Computed values

When Cl substituting for Te (ClTe) (site 4 of 4) in Sb4AsTe7 (P-3m1) (3.57% Cl) is calculated with r²SCAN-L, the density of states within about 0.4 eV of the Fermi level is 0.396 states/eV per atom.